Ag3Zn2Ga2 (space group C2/m) by r2SCAN meta-GGA -> electrons per atom (filled shells, Ga 4p) 2.6, band centre from the Fermi level (filled shells, Ga 4p) -3.95 eV
IrTaTe4 (space group Cm) by r²SCAN+rVV10 -> electrons per atom (filled shells, Ir 5d) 8.0, band centre from the Fermi level (filled shells, Ir 5d) -3.55 eV, electrons per atom (filled shells, Ta 5d) 4.0, band centre from the Fermi level (filled shells, Ta 5d) -3.12 eV, electrons per atom (filled shells, Te 5s) 1.8, band centre from the Fermi level (filled shells, Te 5s) -11.78 eV
Ti4GaSe8 (space group F-43m) by r2SCAN meta-GGA -> electrons per atom (filled shells, Ga 4s) 1.1, band centre from the Fermi level (filled shells, Ga 4s) -8.06 eV, electrons per atom (filled shells, Ga 4p) 1.7, electrons per atom (filled shells, Ti 3d) 2.7, band centre from the Fermi level (filled shells, Ti 3d) -2.60 eV, electrons per atom (filled shells, Se 4p) 4.6
EuK2P2S7 (space group C2) by r²SCAN+rVV10 -> electrons per atom (filled shells, K 3p) 6.0, band centre from the Fermi level (filled shells, K 3p) -13.08 eV, electrons per atom (filled shells, Eu 5d) 1.7, electrons per atom (filled shells, Eu 4f) 6.5, band centre from the Fermi level (filled shells, Eu 4f) -0.88 eV, electrons per atom (filled shells, P 3p) 2.9
U5Na7Si4O24 (space group P-1) by r²SCAN+U -> electrons per atom (filled shells, U 6d) 1.6, band centre from the valence band top (filled shells, U 6d) -4.98 eV, electrons per atom (filled shells, U 5f) 2.6, band centre from the valence band top (filled shells, U 5f) -2.35 eV, electrons per atom (filled shells, Si 3p) 0.9, band centre from the valence band top (filled shells, Si 3p) -5.90 eV
InNi6Nb (space group P4/mmm) by r2SCAN meta-GGA -> electrons per atom (filled shells, In 5p) 2.5, band centre from the Fermi level (filled shells, In 5p) -4.18 eV
Sc6CoIn2 (space group P-62m) by r2SCAN meta-GGA -> electrons per atom (filled shells, In 5p) 2.8, band centre from the Fermi level (filled shells, In 5p) -1.87 eV
Ti3LiSe6 (space group P-3m1) by r²SCAN+rVV10 -> electrons per atom (filled shells, Ti 3d) 2.7, band centre from the Fermi level (filled shells, Ti 3d) -3.09 eV, electrons per atom (filled shells, Se 4p) 4.6, band centre from the Fermi level (filled shells, Se 4p) -3.40 eV
Os2NbLu (space group P4/mmm) by r2SCAN meta-GGA -> electrons per atom (filled shells, Lu 5d) 2.3, band centre from the Fermi level (filled shells, Lu 5d) -2.97 eV, electrons per atom (filled shells, Lu 4f) 14, band centre from the Fermi level (filled shells, Lu 4f) -4.16 eV, electrons per atom (filled shells, Nb 4d) 4.0, band centre from the Fermi level (filled shells, Nb 4d) -3.75 eV
La3Si2O7Cl3 (space group P21) by r2SCAN meta-GGA -> electrons per atom (filled shells, La 5d) 1.1, band centre from the valence band top (filled shells, La 5d) -2.37 eV, electrons per atom (filled shells, La 4f) 0.2, band centre from the valence band top (filled shells, La 4f) -1.49 eV, electrons per atom (filled shells, Si 3p) 0.9, band centre from the valence band top (filled shells, Si 3p) -3.85 eV
Ca3Mg7Ga4 (space group C2/m) by r2SCAN meta-GGA -> electrons per atom (filled shells, Ga 4s) 1.7, band centre from the Fermi level (filled shells, Ga 4s) -6.12 eV, electrons per atom (filled shells, Ga 4p) 3.7, band centre from the Fermi level (filled shells, Ga 4p) -1.75 eV
Ti9Fe2Ru18B8 (space group P4/mbm) by r2SCAN meta-GGA -> electrons per atom (filled shells, Ti 3d) 2.7, band centre from the Fermi level (filled shells, Ti 3d) -2.19 eV, electrons per atom (filled shells, Fe 3d) 6.4, band centre from the Fermi level (filled shells, Fe 3d) -3.57 eV, electrons per atom (filled shells, Ru 4d) 7.3, band centre from the Fermi level (filled shells, Ru 4d) -2.86 eV